- Ca3Cu2Sn3 (space group Cmcm), 119Sn Mössbauer spectrum: DFT-r2SCAN mean IS (vs. CaSnO3 or SnO2) 1.91 mm/s
- La5 Sn3 (space group I4/mcm), 119Sn Mössbauer spectrum: DFT-r2SCAN mean IS (vs. CaSnO3 or SnO2) 1.87 mm/s